First-principles data

[transition-state theory on optB88-vdW//r²SCAN+rVV10] amorphous SiO2 with 4.1 OH per nm², carrying the product of O-H* + Ru(EtCp)(dmpd) → O-Ru(EtCp)* + Hdmpd, reaction Ru(EtCp)* + H2 → RuH(EtCp)* + H* (with that H on an atom that held the fragment), 1.45 nm² cell, gas at 10 Pa (remark: not checked against measurements; one patch of a glass that a learned potential made; the precursor's own reaction is doubtful; the reference surface isn't in its lowest form; the reference surface relaxed to a lower form; the slab has a lower form): log10 of the rate constant of the reaction from the adsorbed state in s⁻¹ (250 °C) = 4.4
[transition-state theory on rev-vdW-DF2//r²SCAN+rVV10] amorphous Si3N4 with 4.3 NH2 and 4.3 NH per nm², reaction [C2H3O2]* + Hf(NEtMe)4 → NEtMe* + [C2H3O2]Hf(NEtMe)3 (Hf(NEtMe)4 = tetrakis(ethylmethylamido)hafnium) at a full inhibitor layer of acetic acid (bound by AcOH + NH2* → C2H3O2* + NH3; 4.3 per nm²), 1.16 nm² cell, gas at 10 Pa (remark: not checked against measurements; crowded by its periodic images; from a constrained structure, not a true saddle; its edge-sharing tetrahedra may be unusually reactive; one patch of a glass that a learned potential made; the slab has a lower form; with estimated vibrations): log10 of the rate constant of the reaction from the adsorbed state in s⁻¹ (250 °C) = -17.7
[transition-state theory on rev-vdW-DF2//r²SCAN+rVV10] bare Ru(0001), reaction Ru(dmbd)(CO)3 → C9H9O3Ru* + H* (by C-H scission; Ru(dmbd)(CO)3 = tricarbonyl(2,3-dimethylbutadiene)ruthenium) at a full inhibitor layer of butanal (bound by butanal → C4H7O* + ½ H2; 3.8 per nm²), less one molecule per cell,, 1.57 nm² cell, gas at 10 Pa (remark: not checked against measurements; with estimated vibrations): log10 of the rate constant of the reaction from the adsorbed state in s⁻¹ (250 °C) = 4.6
[transition-state theory on optB88-vdW//r²SCAN+rVV10] bare Cu(111), reaction HfCp(NMe2)3 → Hf(C5H5)(NMe2)2* + NMe2* (HfCp(NMe2)3 = (cyclopentadienyl)tris(dimethylamido)hafnium), 0.88 nm² cell, gas at 10 Pa (remark: r2SCAN+rVV10 missed its lab check on sticking probabilities; crowded by its periodic images): log10 of the rate constant of the reaction from the adsorbed state in s⁻¹ (250 °C) = 6.0
[transition-state theory on rev-vdW-DF2//r²SCAN+rVV10] (2×1)-reconstructed Si₀.₅Ge₀.₅(100) with each dimer atom capped by one Cl, reaction SiH4 → SiH3* + H* (opening one of the surface's Si-Ge bonds), surface cell area 1.22 nm², p = 10 Pa (remark: this method missed its lab check on sticking probabilities; one random arrangement of the alloy; with estimated vibrations): log10 of the rate constant of the reaction from the adsorbed state in s⁻¹ (250 °C) = -7.0
[transition-state theory on HSE06-D3(BJ)//r²SCAN+rVV10] amorphous HfO₂ surface with an OH density of 6.7 nm⁻², reaction Ru(tmm)(CO)3 → Ru(tmm)(CO)2* + CO (Ru(tmm)(CO)3 = tricarbonyl(trimethylenemethane)ruthenium) at a full inhibitor layer of acetylacetone (enol) (bound by Hacac + OH* → C5H7O2* + H2O; 3.3 per nm²), less one molecule per cell,, surface cell area 1.19 nm², p = 10 Pa (remark: not checked against measurements; from a constrained structure, not a true saddle; one patch of a glass that a learned potential made; with estimated vibrations): log10 of the rate constant of the reaction from the adsorbed state in s⁻¹ (250 °C) = -9.8
[transition-state theory on optB88-vdW//r²SCAN+rVV10] native copper oxide modeled as Cu₂O(100) with 5.6 bridging OH nm⁻², reaction Mo(MeCp)(CO)2(NO) → Mo(MeCp)(CO)(NO)* + CO (Mo(MeCp)(CO)2(NO) = dicarbonyl(methylcyclopentadienyl)(nitrosyl)molybdenum), surface cell area 1.43 nm², p = 10 Pa (remark: r2SCAN+rVV10 missed its lab check on sticking probabilities; with estimated vibrations): log10 of the rate constant of the reaction from the adsorbed state in s⁻¹ (250 °C) = -1.9
[transition-state theory on optB88-vdW//r²SCAN+rVV10] clean (110) surface of molybdenum, reaction Hf(NMe2)4 → Hf(NMe2)3* + NMe2* (Hf(NMe2)4 = tetrakis(dimethylamido)hafnium) at a full inhibitor layer of ethanol (bound by EtOH → C2H5O* + ½ H2; 5.9 per nm²), surface cell area 1.54 nm², p = 10 Pa (remark: not checked against measurements; with estimated vibrations): log10 of the rate constant of the reaction from the adsorbed state in s⁻¹ (250 °C) = -21.2
[transition-state theory on optB88-vdW//r²SCAN+rVV10] bare TiN(100), reaction Mo(PhEt)2 → Mo(PhEt)* + PhEt* (Mo(PhEt)2 = bis(ethylbenzene)molybdenum) at a full inhibitor layer of trimethoxy(propyl)silane (bound by Si(nPr)(OMe)3 → SiC5H13O2* + CH3O*; 1.7 per nm²), less one molecule per cell,, 1.78 nm² cell, gas at 10 Pa (remark: not checked against measurements; a spectator ligand has slipped on or left its metal; an unconfirmed saddle; its electronic state is in doubt; with estimated vibrations): log10 of the rate constant of the reaction from the adsorbed state in s⁻¹ (250 °C) = -6.0
[transition-state theory on HSE06-D3(BJ)//r²SCAN+rVV10] amorphous TiO₂ surface with an OH density of 4.1 nm⁻², reaction C3H9Si* + H2O → C3H10OSi + H* at a full inhibitor layer of (dimethylamino)trimethylsilane (bound by SiMe3(NMe2) + H* → SiC3H9* + C2H7N; 3.4 per nm²), surface cell area 1.46 nm², p = 10 Pa (remark: r2SCAN+rVV10 missed its lab check on layers' densities and losses; one patch of a glass that a learned potential made; with estimated vibrations): log10 of the rate constant of the reaction from the adsorbed state in s⁻¹ (250 °C) = -0.4
[transition-state theory on optB88-vdW//r²SCAN+rVV10] bare W(110), reaction Mo(NtBu)2(NMe2)2 → Mo(NtBu)(NMe2)2* + NtBu* (Mo(NtBu)2(NMe2)2 = bis(tert-butylimido)bis(dimethylamido)molybdenum) at a full inhibitor layer of butylphosphonic acid (bound by BuPO3H2 → PC4H10O3* + ½ H2; 5.4 per nm²), less one molecule per cell,, 1.48 nm² cell, gas at 10 Pa (remark: not checked against measurements; a surface atom is drawn up, over an unknown barrier; from a constrained structure, not a true saddle; the reference layer relaxed to a lower form; the top may be a constrained point on the way into the layer; with estimated vibrations): log10 of the rate constant of the reaction from the adsorbed state in s⁻¹ (250 °C) = -78.7
[transition-state theory on rev-vdW-DF2//r²SCAN+rVV10] amorphous Al₂O₃ surface with an OH density of 7.2 nm⁻², reaction O-[C4H12NSi]* + AlMe2(OiPr) → O-AlMe(OiPr)* + [C4H12NSi]Me (AlMe2(OiPr) = isopropoxodimethylaluminium) at a full inhibitor layer of bis(dimethylamino)dimethylsilane (bound by SiMe2(NMe2)2 + H* → SiC4H12N* + C2H7N; 1.8 per nm²), surface cell area 1.11 nm², p = 10 Pa (remark: not checked against measurements; one patch of a glass that a learned potential made; the slab has a lower form; with estimated vibrations): log10 of the rate constant of the reaction from the adsorbed state in s⁻¹ (250 °C) = -12.4
[transition-state theory on rev-vdW-DF2//r²SCAN+rVV10] hydroxylated m-ZrO₂(1̄11), bridging OH coverage 4.5 nm⁻², reaction butanal → butanal* (bound by its C and its O), surface cell area 1.33 nm², p = 10 Pa (remark: this method missed its lab check on sticking probabilities; includes a rearrangement of the surface; with estimated vibrations): log10 of the rate constant of the reaction from the adsorbed state in s⁻¹ (250 °C) = 11.1
[transition-state theory on HSE06-D3(BJ)//r²SCAN+rVV10] H/Si(100)-(2×1) at one H per dimer atom, reaction MoO2Br2 → MoO2Br* + Br* (opening one of the surface's Si-Si bonds), surface cell area 1.18 nm², p = 10 Pa (remark: r2SCAN+rVV10 missed its lab check on sticking probabilities; a lower path may exist; with estimated vibrations): log10 of the rate constant of the reaction from the adsorbed state in s⁻¹ (250 °C) = -5.4